DFT results

Compound  Case  Theory  Remark  Result
amorphous SiO<sub>2</sub> surface with an OH density of 4.1 nm⁻²  reaction O-H* + Ru(EtCp)(dmpd) → O-Ru(dmpd)* + EtCpH (Ru(EtCp)(dmpd) = (2,4-dimethylpentadienyl)(ethylcyclopentadienyl)ruthenium), supercell area 1.45 nm², p<sub>gas</sub> = 10 Pa  transition-state theory on ωB97M-V//r2SCAN+rVV10  r2SCAN+rVV10 missed its lab check on sticking probabilities; an approximate top, which may be no true saddle; one patch of a glass that a learned potential made; the saddle may be that of another motion; the slab has a lower form; with estimated vibrations  lg(r<sub>net</sub> / s⁻¹) per site, competing pathways excluded, T = 150 °C -11.3; lg(r<sub>net</sub> / s⁻¹) per site, competing pathways excluded, T = 250 °C -8.1; lg(r<sub>net</sub> / s⁻¹) per site, competing pathways excluded, T = 350 °C -6.2; lg(r<sub>net</sub> / s⁻¹) per site, competing pathways excluded, T = 450 °C -4.9
amorphous Si3N4 with 4.3 NH2 and 4.3 NH per nm²  reaction Ru(dmbd)(CO)3 → RuC9H10O3(NH2)* (in which the surface's Si-N bond parts, with what it took from the surface in brackets; Ru(dmbd)(CO)3 = tricarbonyl(2,3-dimethylbutadiene)ruthenium), 1.16 nm² cell, gas at 10 Pa  transition-state theory on r2SCAN+rVV10  this method missed its lab check on sticking probabilities; its edge-sharing tetrahedra may be unusually reactive; one patch of a glass that a learned potential made; the product can fall back, so it assumes a further step that takes 1 s; the slab has a lower form; with estimated vibrations  lg(r<sub>net</sub> / s⁻¹) per site, competing pathways excluded, T = 150 °C -16.1; lg(r<sub>net</sub> / s⁻¹) per site, competing pathways excluded, T = 250 °C -13.7; lg(r<sub>net</sub> / s⁻¹) per site, competing pathways excluded, T = 350 °C -12.2; lg(r<sub>net</sub> / s⁻¹) per site, competing pathways excluded, T = 450 °C -12.5
bare Ru(0001)  reaction Ru(EtCp)(NC4H4) → Ru(EtCp)* + NC4H4* (Ru(EtCp)(NC4H4) = (ethylcyclopentadienyl)(pyrrolyl)ruthenium) at a full inhibitor layer of (dimethylamino)trimethylsilane (bound by SiMe3(NMe2) → SiC5H14N* + ½ H2; 1.9 per nm²), 1.57 nm² cell, gas at 10 Pa  transition-state theory on optB88-vdW//r2SCAN+rVV10  not checked against measurements; from a constrained structure, not a true saddle; the inhibitors move aside, over an unknown barrier; the product can fall back, so it assumes a further step that takes 1 s; the top may be a constrained point on the way into the layer; with estimated vibrations  lg(r<sub>net</sub> / s⁻¹) per site, competing pathways excluded, T = 150 °C -4.7; lg(r<sub>net</sub> / s⁻¹) per site, competing pathways excluded, T = 250 °C -6.4; lg(r<sub>net</sub> / s⁻¹) per site, competing pathways excluded, T = 350 °C -7.5